{"formula": "wurtzite beryllia", "sg": "P6₃mc", "case": "Li–H defect pair (Li_Be–Hᵢ), charge state 0", "xc": "r2SCAN meta-GGA", "remark": "such values missed their lab check, which had only other elements; functionals differ on Be's initial-state shifts", "beryllium 1s initial-state chemical shift in binding energy, referenced to the perfect host and averaged over the 2 atoms in the highest-valued of 3 distinct sets located 2.8 Å from the centre of the defect [eV]": 0.28}